Calculated properties

We ran r2SCAN+rVV10 on the reaction Zr(NMe2)4 → ZrC8H24N4* (in which the surface's N-Si bond parts; Zr(NMe2)4 = tetrakis(dimethylamido)zirconium) on amorphous Si3N4 with 4.3 NH2 and 4.3 NH per nm² (1.16 nm² cell) (remark: one patch of a glass that a learned potential made; the slab has a lower form) and found that its N-Si distance at the transition state (a bond that the reaction forms) is 2.49 Å, its N-Si distance at the transition state (a bond that the reaction breaks) is 2.26 Å and its lower bound on the transition state's imaginary frequency is 220 cm-1.